First-principles data

Compound, Space group, Method, Result
K4InI5, R-3m, r²SCAN+rVV10, VBM-referenced center of mass of the occupied I 5p partial DOS -1.63 eV
Cs5USe5, "C2/m, monoclinic", r²SCAN+rVV10, VBM-referenced center of mass of the occupied Se 4p partial DOS -1.21 eV
Ag2MgSnSe4, "I-42m, tetragonal", r²SCAN+rVV10, VBM-referenced center of mass of the occupied Se 4p partial DOS -2.85 eV
NaInTeSe, Cc, r²SCAN+rVV10, VBM-referenced center of mass of the occupied Te 5p partial DOS -1.42 eV; number of electrons in occupied 4p states per Se atom 4.8; VBM-referenced center of mass of the occupied Se 4p partial DOS -1.84 eV
Hg11Ga4P4Cl16, "C2/m, monoclinic", r²SCAN+rVV10, VBM-referenced center of mass of the occupied P 3p partial DOS -2.73 eV; number of electrons in occupied 3p states per Cl atom 5.5; VBM-referenced center of mass of the occupied Cl 3p partial DOS -2.69 eV
Na2Ag2ThS4, "C2/m, monoclinic", r2SCAN, VBM-referenced center of mass of the occupied S 3p partial DOS -2.21 eV
RbCeCo2Cl8, "R-3, rhombohedral", r²SCAN+U+rVV10, VBM-referenced center of mass of the occupied Co 3d partial DOS -4.45 eV; number of electrons in occupied 3p states per Cl atom 5.5; VBM-referenced center of mass of the occupied Cl 3p partial DOS -3.50 eV
K2Pt3US6, Fmmm, r2SCAN, VBM-referenced center of mass of the occupied U 5f partial DOS -0.85 eV; number of electrons in occupied 3p states per S atom 4.6; VBM-referenced center of mass of the occupied S 3p partial DOS -3.66 eV
K6EuI8, "Fm-3m, cubic", r²SCAN+rVV10, VBM-referenced center of mass of the occupied I 5p partial DOS -3.59 eV
CeSI, "Pbca, orthorhombic", r²SCAN+rVV10, VBM-referenced center of mass of the occupied I 5p partial DOS -2.94 eV
Pb2CdSnCl8, "P2/m, monoclinic", r²SCAN+rVV10, VBM-referenced center of mass of the occupied Sn 5s partial DOS -4.50 eV; number of electrons in occupied 5p states per Sn atom 1.3; number of electrons in occupied 3p states per Cl atom 5.5; VBM-referenced center of mass of the occupied Cl 3p partial DOS -2.55 eV
CoPa2S6, P21/c, r2SCAN, VBM-referenced center of mass of the occupied S 3p partial DOS -3.28 eV
YAgTe2, "P2_1/c, monoclinic", r²SCAN+rVV10, VBM-referenced center of mass of the occupied Te 5p partial DOS -2.41 eV
TlBrCl4, "C2/c, monoclinic", r²SCAN+rVV10, VBM-referenced center of mass of the occupied Cl 3p partial DOS -2.02 eV
RbTlHgCl6, "P312, trigonal", r²SCAN+rVV10, VBM-referenced center of mass of the occupied Hg 5d partial DOS -4.88 eV; number of electrons in occupied 3p states per Cl atom 5.5; VBM-referenced center of mass of the occupied Cl 3p partial DOS -1.35 eV
PdThTe2, "P3m1, trigonal", r²SCAN+rVV10, VBM-referenced center of mass of the occupied Te 5s partial DOS -11.00 eV; number of electrons in occupied 5p states per Te atom 4.3; VBM-referenced center of mass of the occupied Te 5p partial DOS -2.51 eV
Sb(SeH)Se, "Pnma, orthorhombic", r²SCAN+rVV10, VBM-referenced center of mass of the occupied Se 4p partial DOS -2.57 eV
Ni2GaSeS2, "P1, triclinic", r2SCAN, VBM-referenced center of mass of the occupied Se 4p partial DOS -4.10 eV; number of electrons in occupied 3p states per S atom 4.8; VBM-referenced center of mass of the occupied S 3p partial DOS -4.46 eV
Ni2GeSe4, "Pnma, orthorhombic", r2SCAN, VBM-referenced center of mass of the occupied Se 4p partial DOS -3.23 eV
Ag3Sc3TiSe8, "R-3m, rhombohedral", r2SCAN, VBM-referenced center of mass of the occupied Se 4p partial DOS -2.81 eV
CuAlTeS, "I2_12_12_1, orthorhombic", r2SCAN, VBM-referenced center of mass of the occupied Te 5p partial DOS -3.06 eV; number of electrons in occupied 3p states per S atom 4.8; VBM-referenced center of mass of the occupied S 3p partial DOS -4.41 eV
Pb3SI3Br, P21/m, r²SCAN+rVV10, VBM-referenced center of mass of the occupied I 5p partial DOS -1.69 eV; number of electrons in occupied 4p states per Br atom 5.4; VBM-referenced center of mass of the occupied Br 4p partial DOS -2.27 eV
BaCoCm2S5, "I4/mcm, tetragonal", r2SCAN, center of gravity of occupied Cm 5f states relative to the valence band edge Ev -2.95 eV; number of electrons in occupied 3p states per S atom 4.8; VBM-referenced center of mass of the occupied S 3p partial DOS -2.70 eV
Sb2Te2Se, "R3m, rhombohedral", r²SCAN+rVV10, VBM-referenced center of mass of the occupied Te 5p partial DOS -2.80 eV; number of electrons in occupied 4p states per Se atom 4.4; VBM-referenced center of mass of the occupied Se 4p partial DOS -2.97 eV